Simulation summary

A Ti atom occupying a Si lattice site adjacent to a N vacancy in beta-trisilicon tetranitride (charge -2, spin 1/2, on the N site with 3 Si at a mean 1.74 Å, about Cs symmetry, nucleus: N with 2 Si at 1.67 Å and 1 Ti at 2.01 Å, 2.01 Å from the atom with the most spin, mean of 2 alike) was studied in r2SCAN on HSE06 geometries (remark: in a test radical the isotropic part was over 25% off the all-electron value), where its ¹⁴N isotropic hyperfine coupling constant equals -2.00 MHz and its nitrogen-14 anisotropic hyperfine parameter (A∥ − a)/2 equals -0.29 MHz.
The reaction O-H* + HfCl4 → O-HfCl3* + HCl at a full inhibitor layer of trimethoxy(phenyl)silane (bound by SiPh(OMe)3 + H* → SiC8H11O2* + CH4O; 2.5 per nm²) on amorphous HfO2 with 6.7 OH/nm² (slab cell with a surface area of 1.19 nm²) was studied in ωB97M-V//r2SCAN+rVV10 (remark: not checked against measurements; one patch of a glass that a learned potential made; other bonds change too), where its reaction energy from the separated reactants to the adsorbed products equals 0.00 eV and its overall reaction energy, separated reactants to separated products equals 0.02 eV.
A Zn atom (bonded to 5 O; 3.82 Å from the defect) at an O vacancy holding two H (charge 0; as two H on metals; the missing O was bonded to 1 Ga and 3 Zn; nearest metals Zn at 1.7 Å, Zn at 1.9 Å, Zn at 2.5 Å, Ga at 3.1 Å and In at 3.4 Å) in amorphous InGaZnO4 was studied in r2SCAN (remark: such values missed their lab check; a learned potential made the glass), where its QCC C_Q for Zn-67 equals -13.9 MHz and its EFG tensor asymmetry equals 0.59.
Li in an interstitial position in monoclinic zirconium(IV) oxide was studied in DD-RSH-CAM (remark: this charge state isn't settled), where its distance between Li and its nearest neighbor O in the +1 charge state equals 1.78 angstrom and its distance between Li and its nearest neighbor O in the -1 charge state equals 1.80 angstrom.
Within PBE0-D3(BJ)//ωB97X-D3(BJ), the gas-phase dissociative ionization e⁻ + ZnH(iPr) → ZnH⁺ + iPr + 2 e⁻ (remark: not checked against measurements) is found to have a thermodynamic energy threshold E_thr at 0 K of 10.41 eV.
A surface Ru atom (bonded to 9 Ru, and to C and Cr of the adsorbate; level with the adsorbate-free surface's top heavy atom) beside reacted Cr(CO)6 (split into C4CrO4 (on Ru) and 2 × CO (on Ru)) on bare Ru(0001) (coverage 0.99 per nm²) was studied in RPBE ΔSCF on r2SCAN+rVV10 geometries (remark: its lab check passed, but had no case like this; other products may be lower), where its Ru 3d5/2 core-electron binding energy (CEBE) from EF on a scale anchored to one measured line equals 279.85 eV and its Ru 3d5/2 chemical shift referenced to the substrate's own Ru 3d5/2 line equals -0.14 eV.
A C atom (in C12H34N4Zr; bonded to 3 H and C; 1.3 Å above the adsorbate-free surface's top heavy atom; one of 3 alike) of reacted Zr(NEtMe)4 (turned into C12H34N4Zr (with H2 from the slab, on O)) on amorphous SiO2 with 4.1 OH per nm² (coverage 0.69 per nm²) was studied in r2SCAN+rVV10 (remark: one small patch, and a learned potential made the glass; the surface is metastable, as it has a lower form; other products may be lower), where its interatomic distance between bonded C and H atoms equals 1.09 angstrom and its d_C-C equals 1.52 angstrom.
Within ωB97M-V/SMD//B3LYP-D4, Ge-Si bond oxidation in an aqueous medium with HO2⁻ as the oxidant (SiGe represented by a GeH(SiH3)2-SiH3 cluster) (pathway other than the lowest located, oxidation via two or more elementary steps, 3 additional waters treated explicitly, 1 molar etchant) (remark: this method missed its lab check; ωB97M-V's barriers for Ge and SiGe are far above those from measured etch rates) is found to have an overall free-energy barrier ΔG‡ (25 °C, largest climb from the reactants or any earlier minimum) of 45.8 kJ/mol.
cyclo[CH(SiI)CHCHCHCH]* → cyclo[CH(Si)CHCHCHCH]* + I* on the Si-terminated (10-12) surface of NbSi2 was studied in harmonic transition-state theory on rev-vdW-DF2 (remark: this method missed its lab check on barriers), where its log10 kf(200 °C) in s⁻¹ equals 9.5, its log10 kf(300 °C) in s⁻¹ equals 10.5, its log10 kf(400 °C) in s⁻¹ equals 11.1 and its log10 of the backward rate constant in site⁻¹ s⁻¹ at 300 °C and unit coverages equals 3.5.
Within HSE06, a single H trapped at an O vacancy in amorphous In–Ga–O with an In:Ga cation ratio of 1:2 (remark: a learned potential made the glass; not checked against measurements; the RPA puts such levels lower in energy; some of its traps are shallow in r2SCAN, and may ionise in a larger cell) is found to have a transition energy E(+1/-1), standard deviation over sites of 0.30 eV and a site-to-site standard deviation of the +1/-1 thermodynamic transition level, allowing any energy-lowering hop in each charge state of 0.27 eV.
Within r2SCAN + T-matrix and Boltzmann transport, Cr on Ga's site in zinc-blende GaAs (space group F-43m) (charge -1, 4 unpaired electrons, no free-carrier scattering, 1e20 defects/cm³) (remark: this method missed its lab check on dopants that give free carriers; the defect's scattering is probably a little low; leaves out scattering by the defect's spin or reorientation; rough, as its electronic state depends on the k-points; sensitive to a small gap between the defect's levels) is found to have a reduction in lattice thermal conductivity at 300 K of 62 % and an increase in thermal resistivity at 300 K of 39 m K/kW.
Se-substitutional H in freestanding ML 1T-SnSe2 was studied in dielectric-dependent range-separated hybrid r2SCAN (remark: depends on the cell's size; such values missed their lab check), where its (−1/0) level relative to the valence band maximum equals 2.00 eV, its (−1/0) level's depth below the conduction band minimum equals 0.36 eV and its charge-state transition energy E(0/-1) on the absolute vacuum scale equals -5.04 eV.
Within r2SCAN, N in an interstitial position in zirconium (space group P63/mmc, No. 194) (1 bar N2 atmosphere, in the absence of compound formation) (remark: this method missed its lab check on heats of solution; beyond the dilute limit, so only a formal value) is found to have a log10 of the equilibrium concentration of dissolved N in atoms per host atom at 100 °C of 51.7, a log10 of the equilibrium concentration of dissolved N in atoms per host atom at 400 °C of 26.7 and a log10 of the equilibrium concentration of dissolved N in atoms per host atom at 800 °C of 15.2.
Within rev-vdW-DF2, a parallel bilayer of H-MoTe2 midway between AbA BcB and AbA CaC stacking (with +1% biaxial strain applied, stacking notation starts at the bottom, capitals mark anions) (remark: not checked against measurements; sensitive to the choice of valence shells) is found to have a stacking energy relative to AbA BcB of 23.77 meV per unit cell and a distance from the top atomic plane of the lower layer to the bottom atomic plane of the upper layer of 3.567 angstrom.
the gas-phase dissociative electron attachment e⁻ + HiPr-amd → (CH3)2CHNC(CH3)NH⁻ + iPr (parent molecule: N,N'-diisopropylacetamidine) was studied in ωB97M-V//ωB97X-D3(BJ) (remark: not checked against measurements), where its thermodynamic energy threshold E_thr at 0 K equals 1.43 eV.
an MFM capacitor at V = 0 (film: Pca21 Hf0.5Zr0.5O2 (001), both electrodes: W (110)) (8 cation planes thick, ordered alloy, bcc W strained to fit the film, abrupt single-domain model, polarization counted from cubic fluorite, with 1/6 O added for each outermost cation at its top interface, polarized toward the top interface, planes counted from the interface that the polarization points away from) was studied in r2SCAN+rVV10 (remark: not checked against measurements), where its PDOS of cation plane 1 at the Fermi level equals 0.099 per eV per cation, its PDOS of cation plane 2 at the Fermi level equals 0.0056 per eV per cation, its PDOS of cation plane 3 at the Fermi level equals 0.00028 per eV per cation, its PDOS of cation plane 4 at the Fermi level equals 2.3e-05 per eV per cation, its PDOS of cation plane 5 at the Fermi level equals 4.3e-05 per eV per cation and its PDOS of cation plane 6 at the Fermi level equals 0.00047 per eV per cation.
Within RPBE on rescaled r2SCAN geometries, a free-standing 1.09 nm thick (110) film of Ir (space group Fm-3m) (8 atomic layers, with 9.5 H atoms/nm² adsorbed in an ordered layer on the top face, 300 K, current along [1-10]) (remark: not checked against measurements; for the clean film: a lower magnetic state may have been missed; for the clean film: functionals differ widely on its moments) is found to have a ballistic conductance relative to the clean film along the same crystal direction of 0.973.
The reaction 1/2 Br2(g) → Br(surface) on initially clean Pt(111) after adsorption of 3.7 Br atoms per nm² (A = 0.80 nm² per surface cell) was studied in RPBE//r2SCAN+rVV10 (remark: r2SCAN+rVV10 missed its lab check; r2SCAN+rVV10's magnetism here may be an artefact), where its mean ΔE_rxn from zero up to this coverage equals -0.85 eV and its average reaction energy from 1.2 per nm² to this coverage equals -0.80 eV.
Within transition-state theory on r2SCAN+rVV10, the reaction HfCp2Me2 → Hf(C5H5)2Me* + Me* (HfCp2Me2 = bis(cyclopentadienyl)dimethylhafnium) on amorphous Ta2O5 with 4.7 OH/nm² (A = 1.27 nm², P = 10 Pa) (remark: this method missed its lab check on sticking probabilities; one patch of a glass that a learned potential made; the product can fall back, so it assumes a further step that takes 1 s; the slab has a lower form; with estimated vibrations) is found to have a log10 of the site-normalised net rate (s⁻¹) at 150 °C, parallel reactions not considered of 2.3, a log10 of the site-normalised net rate (s⁻¹) at 250 °C, parallel reactions not considered of -0.6, a log10 of the site-normalised net rate (s⁻¹) at 350 °C, parallel reactions not considered of -3.0 and a log10 of the site-normalised net rate (s⁻¹) at 450 °C, parallel reactions not considered of -4.7.
Within r2SCAN, Cu on W's site at the stacking fault on (110) in WSi2 (space group I4/mmm) (with a shift of 1/4[1-11]) (remark: not checked against measurements) is found to have a ΔE_seg (site adjacent to the fault plane, nearest position, negative = segregation favored) of 0.480 eV and an E_seg at the most stable site near the fault, negative for binding of -0.319 eV.
Within HISS, a Si dangling bond (backed by three O) with added SH near the interface of SiO2 on Si(001) (3.1 angstroms inside the SiO2 (amorphous) from interface 1) (remark: one site in one model; the site was built around H, so may be tight; a lower structure may be missing; not checked against measurements) is found to have an Eb (positive if bound) relative to an isolated SH radical at fixed charge 0 of 4.15 eV, a binding energy (positive if bound) relative to a free SH radical (Fermi level at the VBM of Si) of 3.72 eV, a binding energy (positive if bound) relative to a free SH radical (Fermi level at mid-gap of Si) of 4.15 eV and a binding energy (positive if bound) relative to a free SH radical (Fermi level at the CBM of Si) of 4.15 eV.
Within PBE0-D3(BJ)//ωB97X-D3(BJ), the gas-phase dissociative electron attachment e⁻ + SbH2(SiH3) → SbH(SiH3) + H⁻ (remark: not checked against measurements) is found to have a thermodynamic energy threshold E_thr at 0 K of 2.11 eV.
Within r2SCAN, a Si vacancy adjacent to H in an interstitial position in sinoite (disilicon dinitride oxide) (net charge -3 e) is found to have a Bader charge on a single N atom at 3.5 Å from the defect centre of -2.31 e.
Within r2SCAN+rVV10, the reaction Cr* + Al(CH3)3(g) → [1 Al in Cr's place]* + Cr(CH3)3(g) at a top Cr atom (originally bonded to 5 O) on adsorbate-free Cr2O3(01-12) (A = 1.32 nm² per surface cell) (remark: not checked against measurements) is found to have a reaction energy of the conversion of 0.41 eV.